{"compound": "polar orthorhombic (Pca21) HfO2 with Si on 9.38% of the cation sites", "system": "fully relaxed Hf29Si3O64 supercell, one special quasi-random structure", "method": "r2SCAN+rVV10", "remark": "the polar phase is strongly distorted; the cell is held, and may deform if free", "mean Born effective charge of Si [e]": 4.37, "mean Born effective charge of Hf [e]": 5.18, "mean Born effective charge of O [e]": -2.55}
{"compound": "polar orthorhombic (Pca21) ZrO2 with Si on 6.25% of the cation sites", "system": "(111) film at -2% biaxial strain, one quasi-random Zr30Si2O64 cell", "method": "r2SCAN+rVV10", "remark": "the polar phase is strongly distorted", "mean Born effective charge of Si [e]": 4.23, "mean Born effective charge of Zr [e]": 5.35, "mean Born effective charge of O [e]": -2.64}
{"compound": "tetragonal (P42/nmc) Hf0.5Zr0.5O2 with Si on 18.8% of the cation sites", "system": "stress-free, one quasi-random Hf13Zr13Si6O64 cell", "method": "r2SCAN+rVV10", "remark": "the tetragonal cell is distorted, and is tetragonal only on average; the cell is held, and may deform if free", "mean Born effective charge of Si [e]": 3.96, "mean Born effective charge of Hf [e]": 5.16, "mean Born effective charge of Zr [e]": 5.25, "mean Born effective charge of O [e]": -2.49}
{"compound": "monoclinic (P21/c) HfO2 with Si on 6.25% of the cation sites, with the dopants filling adjacent cation planes in turn, normal to the polar phase's b axis", "system": "stress-free, Hf30Si2O64 cell", "method": "r2SCAN+rVV10", "mean Born effective charge of Si [e]": 4.24, "mean Born effective charge of Hf [e]": 5.10, "mean Born effective charge of O [e]": -2.52}